DFT results

* Lu-doped layered hexagonal Al0.83Sc0.17N (4.17% of cation sites, layers held flat), zero pressure, one Al38Sc8Lu2N48 SQS: r2SCAN+rVV10 effective coordination number of Al 4.6, mean bond distance of Al to its bonded neighbours 1.968 Å, effective coordination number of Lu 4.9, mean bond distance of Lu to its bonded neighbours 2.146 Å, effective coordination number of Sc 4.9, mean bond distance of Sc to its bonded neighbours 2.094 Å
* wurtzite Al0.67Sc0.33N:Ge with 6.25% cation-site substitution and 2.08% of cation sites vacant for charge compensation, zero pressure, one Al28Sc16Ge3N48 SQS: r2SCAN+rVV10 effective coordination number of Al 4.0, mean bond distance of Al to its bonded neighbours 1.905 Å, effective coordination number of Sc 4.0, mean bond distance of Sc to its bonded neighbours 2.079 Å, effective coordination number of Ge 3.9, mean bond distance of Ge to its bonded neighbours 1.875 Å
* P21/c monoclinic phase of Hf0.5Zr0.5O2 with Al dopants at 6.25% of cation sites and charge-neutralizing O vacancies at 1.56% of sites, +2% biaxial strain relative to the polar phase's (001) plane, lowest-energy orientation for this phase, one Hf15Zr15Al2O63 SQS cell: r2SCAN+rVV10 effective coordination number of Al 5.1, mean bond distance of Al to its bonded neighbours 1.918 Å, effective coordination number of Hf 6.5, mean bond distance of Hf to its bonded neighbours 2.121 Å, effective coordination number of Zr 6.5, mean bond distance of Zr to its bonded neighbours 2.128 Å
* aluminum-doped HfO2, antipolar orthorhombic phase (Pbca), 6.25% of cation sites doped, 1.56% of oxygen sites vacant as compensation, +1% biaxial strain relative to the polar phase's (111) plane, lowest-energy orientation for this phase, one Hf30Al2O63 SQS cell: r2SCAN+rVV10 effective coordination number of Al 5.3, mean bond distance of Al to its bonded neighbours 1.942 Å, effective coordination number of Hf 6.7, mean bond distance of Hf to its bonded neighbours 2.132 Å, effective coordination number of O 3.4, mean bond distance of O to its bonded neighbours 2.118 Å
* B4 Al0.67Sc0.33N with 2.08% cation deficiency and 2.08% nitrogen deficiency in the form of charge-compensating vacancies, zero pressure, one Al31Sc16N47 SQS: r2SCAN+rVV10 effective coordination number of Al 3.9, mean bond distance of Al to its bonded neighbours 1.900 Å, effective coordination number of Sc 4.0, mean bond distance of Sc to its bonded neighbours 2.082 Å, effective coordination number of N 3.7, mean bond distance of N to its bonded neighbours 1.941 Å
* antipolar orthorhombic (Pbca) Hf0.5Zr0.5O2 co-doped with 6.25 cat.% Al and 6.25 cat.% Ta, zero pressure, one Hf14Zr14Al2Ta2O64 SQS: r2SCAN+rVV10 effective coordination number of Al 5.4, mean bond distance of Al to its bonded neighbours 1.977 Å, effective coordination number of Hf 6.8, mean bond distance of Hf to its bonded neighbours 2.132 Å, effective coordination number of Zr 6.8, mean bond distance of Zr to its bonded neighbours 2.143 Å
* Cr-doped layered hexagonal AlN (41.7% of cation sites, layers held flat), zero pressure, one Al28Cr20N48 SQS: r2SCAN+rVV10 (remark: an electronic state is unsure) effective coordination number of Al 4.8, mean bond distance of Al to its bonded neighbours 1.955 Å, effective coordination number of Cr 4.9, mean bond distance of Cr to its bonded neighbours 2.012 Å, effective coordination number of N 4.8, mean bond distance of N to its bonded neighbours 1.977 Å
* Lu-doped layered hexagonal AlN (33.3% of cation sites, layers held flat), epitaxially strained to the (0001) plane of the wurtzite phase at +3% biaxial strain, single Al32Lu16N48 SQS: r2SCAN+rVV10 effective coordination number of Al 3.9, mean bond distance of Al to its bonded neighbours 1.930 Å, effective coordination number of Lu 4.6, mean bond distance of Lu to its bonded neighbours 2.170 Å, effective coordination number of N 3.8, mean bond distance of N to its bonded neighbours 1.986 Å
* rock salt AlN with Zn on 16.7% of the cation sites and Hf on 16.7% of the cation sites, stress-free, one quasi-random Al32Zn8Hf8N48 cell: r2SCAN+rVV10 effective coordination number of Al 5.8, mean bond distance of Al to its bonded neighbours 2.053 Å, effective coordination number of Hf 5.8, mean bond distance of Hf to its bonded neighbours 2.149 Å, effective coordination number of Zn 5.7, mean bond distance of Zn to its bonded neighbours 2.155 Å
* wurtzite Al0.75Sc0.25N with B on 8.33% of the cation sites, (0001) film at +2% biaxial strain, one quasi-random Al32Sc12B4N48 cell: r2SCAN+rVV10 effective coordination number of Al 3.9, mean bond distance of Al to its bonded neighbours 1.910 Å, effective coordination number of B 2.9, mean bond distance of B to its bonded neighbours 1.511 Å, effective coordination number of Sc 4.0, mean bond distance of Sc to its bonded neighbours 2.094 Å
* polar orthorhombic (Pca21) HfO2 with Al on 12.5% of the cation sites and compensating vacancies on 3.12% of the O sites, with the dopants filling adjacent cation planes in turn, normal to the polar phase's a axis, stress-free, Hf28Al4O62 cell: r2SCAN+rVV10 effective coordination number of Al 4.8, mean bond distance of Al to its bonded neighbours 1.873 Å, effective coordination number of Hf 6.4, mean bond distance of Hf to its bonded neighbours 2.116 Å, effective coordination number of O 3.2, mean bond distance of O to its bonded neighbours 2.082 Å
* (Ca, Si)-codoped w-AlN with Ca on 16.7% and Si on 16.7% of cation sites, (0001) film, -2% biaxial strain, one Al32Ca8Si8N48 SQS: r2SCAN+rVV10 effective coordination number of Al 3.8, mean bond distance of Al to its bonded neighbours 1.877 Å, effective coordination number of Ca 4.0, mean bond distance of Ca to its bonded neighbours 2.235 Å, effective coordination number of Si 3.8, mean bond distance of Si to its bonded neighbours 1.760 Å
* layered hexagonal (held flat) AlN with Li on 4.17% of the cation sites and V on 4.17% of the cation sites, stress-free, one quasi-random Al44Li2V2N48 cell: r2SCAN+rVV10 effective coordination number of Al 4.6, mean bond distance of Al to its bonded neighbours 1.940 Å, effective coordination number of Li 4.7, mean bond distance of Li to its bonded neighbours 2.053 Å, effective coordination number of V 4.5, mean bond distance of V to its bonded neighbours 1.886 Å
* (Zn, Si) co-doped layered hexagonal AlN with 4.17% Zn and 4.17% Si on the cation sites, layers held flat, zero pressure, one Al44Zn2Si2N48 SQS: r2SCAN+rVV10 effective coordination number of Al 4.6, mean bond distance of Al to its bonded neighbours 1.943 Å, effective coordination number of Zn 4.7, mean bond distance of Zn to its bonded neighbours 2.050 Å, effective coordination number of Si 4.5, mean bond distance of Si to its bonded neighbours 1.840 Å
* (Zn, Hf)-codoped w-AlN with Zn on 16.7% and Hf on 16.7% of cation sites, (0001) film, -3% biaxial strain, one Al32Zn8Hf8N48 SQS: r2SCAN+rVV10 effective coordination number of Al 3.9, mean bond distance of Al to its bonded neighbours 1.875 Å, effective coordination number of Zn 3.9, mean bond distance of Zn to its bonded neighbours 2.008 Å, effective coordination number of Hf 3.9, mean bond distance of Hf to its bonded neighbours 2.021 Å
* (Ga, Lu)-codoped w-AlN with Ga on 8.33% and Lu on 8.33% of cation sites, zero pressure, one Al40Ga4Lu4N48 SQS: r2SCAN+rVV10 effective coordination number of Al 4.0, mean bond distance of Al to its bonded neighbours 1.897 Å, effective coordination number of Ga 4.0, mean bond distance of Ga to its bonded neighbours 1.959 Å, effective coordination number of Lu 4.0, mean bond distance of Lu to its bonded neighbours 2.127 Å